First-principles data

La2WMoN6 in Pc
functional: DFT-r2SCAN
theoretical direct gap Eg^dir: 1.58 eV

CaGaSiN3 in #9
functional: DFT-HSE06
theoretical direct gap Eg^dir: 4.92 eV

CsNbTeO6 in #74
functional: DFT-HSE06
theoretical direct gap Eg^dir: 4.46 eV
volumetric mass density: 5.45 g/cm3
energy above the convex hull of competing phases: -82 meV atom⁻¹

Rb4CdW2O6F6 in #166
functional: DFT-HSE06
theoretical direct gap Eg^dir: 4.78 eV
theoretical Eg (with SOC): 4.76 eV

CuZn2AlSi2O8 in R3
functional: DFT-HSE06
theoretical direct gap Eg^dir: 2.42 eV
volumetric mass density: 3.91 g/cm3
energy above the convex hull of competing phases: 70 meV atom⁻¹

Ti(CN2)2 in Pbcn
functional: DFT-HSE06
theoretical direct gap Eg^dir: 2.57 eV

SrIr2O6 in P-31m
functional: DFT-HSE06
theoretical direct gap Eg^dir: 1.37 eV

LiNi2MnO4 in #65
functional: r²SCAN+U
theoretical direct gap Eg^dir: 1.37 eV

Zn3Mo2O9 in P21/m
functional: DFT-HSE06
theoretical direct gap Eg^dir: 4.87 eV
theoretical Eg (with SOC): 4.80 eV
volumetric mass density: 4.20 g/cm3
energy above the convex hull of competing phases: -2 meV atom⁻¹

MgZnPN3 in #9
functional: DFT-HSE06
theoretical direct gap Eg^dir: 5.59 eV

KGaBr4 in #161
functional: DFT-HSE06
theoretical direct gap Eg^dir: 4.91 eV
theoretical Eg (with SOC): 4.76 eV

Mg5Be11Ga2Te18 in #1
functional: HSEsol
theoretical direct gap Eg^dir: 0.89 eV
volumetric mass density: 4.80 g/cm3